DFT results

Task: estimate the DFT (PBE) result for the (100) surface of Hf₃C₂N in C2/m (thickness t = 20.5 Å).
Answer: density of states within about 0.2 eV of the Fermi energy 0.184 states/eV per atom

Q: What does r2SCAN meta-GGA give for the (101̄0) surface of molybdenum chromium nitride (Mo₃CrN₄) in P3̄m1 (thickness t = 12.3 Å) (remark: doubtful)?
A: The density of states within about 0.2 eV of the Fermi energy is 0.558 states/eV per atom.

Q: What does DFT (PBE) give for the (110) surface of Hf in Fm3̄m (thickness t = 4.7 Å)?
A: The density of states within about 0.2 eV of the Fermi energy is 1.392 states/eV per atom.

Q: What does DFT (PBE) give for GeSi₄C in Cm?
A: The density of states within about 0.2 eV of the Fermi energy is 0.068 states/eV per atom.

Q: What does PBE+D3(BJ) give for copper oxide (CuO) in P4₂/mmc?
A: The density of states within about 0.2 eV of the Fermi energy is 0.534 states/eV per atom and the average electron speed at the Fermi level is 3.138 10⁵ m/s.

Task: estimate the DFT-LDA result for the (101̄0) surface of Co-Ag compound CoAg in R3̄m (thickness t = 3.9 Å).
Answer: density of states within about 0.2 eV of the Fermi energy 1.810 states/eV per atom, electron spin polarization in an energy window around EF -82.30 % and largest atomic spin magnetic moment 1.943 μB

Task: estimate the DFT (PBEsol) result for the (110) surface of B2 ScAg (thickness t = 12.0 Å).
Answer: density of states within about 0.2 eV of the Fermi energy 0.951 states/eV per atom

Q: What does DFT (PBE) give for the Rh-Pt compound RhPt in P4/mmm?
A: The density of states within about 0.2 eV of the Fermi energy is 1.834 states/eV per atom.